Task: estimate the DD-PBE0 on HSE06 geometries result for the complex formed by Al-site Ga and Al-site Li (Ga(Al)–Li(Al)) in wurtzite AlN (charge -1, spin 1/2, about Cs symmetry, nucleus: Al with 4 N at 1.87 to 1.91 Å, 1.88 Å from the atom with the most spin, mean of 2 alike) (remark: the isotropic part lacks core polarization).
Answer: ²⁷Al isotropic hyperfine coupling constant -27.1 MHz and b(²⁷Al) = (A∥ − A_iso)/2 1.07 MHz

Q: What does DFT-HSE06 give for the complex formed by O-site N and an Al vacancy (N(O)–V(Al)) in theta-Al₂O₃ (charge -2, spin 1, on the Al site with 4 O at a mean 1.77 Å and the O site with 3 Al at a mean 1.83 Å, about Cs symmetry, nucleus: Al with 4 O at 1.75 to 1.81 Å, 4.05 Å from the atom with the most spin) (remark: the isotropic part lacks core polarization)?
A: The ²⁷Al isotropic hyperfine coupling constant is 5.18 MHz and the b(²⁷Al) = (A∥ − A_iso)/2 is 0.75 MHz.